crystal & case & functional & remark & result \\
\hline
amorphous HfO$_{2}$ with 6.7×10¹⁴ OH/cm² & reaction O-H* + HfCp(NMe2)3 → O-Hf(C5H5)(NMe2)2* + HNMe2 (HfCp(NMe2)3 = (cyclopentadienyl)tris(dimethylamido)hafnium) at a full inhibitor layer of octylphosphonic acid (bound by OctPO3H2 + OH* → PC8H17O3* + H* + H2O; 5.0 per nm²), 10 Pa gas pressure, 1.19 nm² cell & transition-state theory on optB88-vdW//r²SCAN+rVV10 & not checked against measurements; a structure isn't fully relaxed; from a constrained structure, not a true saddle; one patch of a glass that a learned potential made; the reference layer relaxed to a lower form; with estimated vibrations & log10 of the rate constant of the reaction from the adsorbed state in s⁻¹ (250 °C) -170.7 \\
bare Pt(111) & methoxo(methyl)bis(methylcyclopentadienyl)hafnium adsorbed, 1.07 nm² cell & rev-vdW-DF2//r²SCAN+rVV10 & this method missed its lab check on desorption; its electronic state is in doubt & molecular adsorption energy (negative if bound) -1.74 eV \\
a-Ta$_{2}$O$_{5}$ (4.7 OH nm⁻²) bearing Ru(chd)(CO)$_{2}$* from Ru(chd)(CO)$_{3}$ → Ru(chd)(CO)$_{2}$* + CO & reaction Ru(chd)(CO)2* + H2 → RuH(CO)2(chd·H)* (and then RuC8H10O2 leaves to the gas), 1.27 nm² periodic slab model & r²SCAN+rVV10 & not checked against measurements; a higher saddle may lie on the way; a lower path may exist; one patch of a glass that a learned potential made; the precursor's own reaction is doubtful; the saddle may be that of another motion; the slab has a lower form & activation barrier (from the adsorbed state) 0.81 eV; transition-state energy (relative to the separated reactants) 0.71 eV \\
bare (100) face of TiN & tricarbonyl(trimethylenemethane)ruthenium adsorbed on a full inhibitor layer of imidazole (bound by imidazole → C3H3N2* + ½ H2; 3.9 per nm²), less one molecule per cell,, 1.78 nm² periodic slab model & optB88-vdW//r²SCAN+rVV10 & not checked against measurements & molecular adsorption energy (negative if bound) -1.40 eV \\